Q: What does DFT (PBEsol) give for orthorhombic LiIr$_3$ (#44) (remark: not checked against measurements)?
A: The ballistic conductance per area (across the (001) plane) is 0.841 ×10¹⁵ S/m², the ballistic conductance per area (across the (100) plane) is 1.18 ×10¹⁵ S/m², the ballistic conductance per area (across the (010) plane) is 0.724 ×10¹⁵ S/m², the ballistic conductance per area (across the (110) plane) is 1.16 ×10¹⁵ S/m², the ballistic conductance per area (across the (101) plane) is 1.11 ×10¹⁵ S/m² and the ballistic conductance per area (across the (011) plane) is 0.849 ×10¹⁵ S/m².

Q: What does r2SCAN meta-GGA give for Ca2Pt2Cd (Immm) (remark: not checked against measurements)?
A: The ballistic conductance per area (across the (111) plane) is 0.556 ×10¹⁵ S/m² and the ballistic conductance per area (mean over all planes) is 0.513 ×10¹⁵ S/m².